amorphous InGaZnO4 of low density (4.75 g/cm³), O atom (neighbours Ga at 1.88 Å (which has 4 O), In at 2.12 Å (5 O), In at 2.20 Å (5 O), In at 2.51 Å (5 O); 2.2 Å from the defect) at an O vacancy holding one H (charge +1; as H on metal; the missing O was bonded to 2 In and 1 Ga; nearest metals Ga at 1.8 Å, In at 2.3 Å, In at 2.4 Å, Ga at 3.3 Å and Zn at 3.4 Å) by HSE06 on r2SCAN geometries (remark: such values missed their lab check; a learned potential made the glass) -> NQCC C_Q for ¹⁷O 2.98 MHz, electric field gradient asymmetry parameter 0.29